Simulation summary

Calculations on tetragonal GeSi4 (I41/amd, tetragonal) with HSE06 yield a calculated smallest direct gap of 1.065 eV.
With r2SCAN, we obtain for tetragonal Rh2PtIn (I4/mmm, tetragonal) a length of lattice vector a of 4.031 Å and a c of 7.622 Å.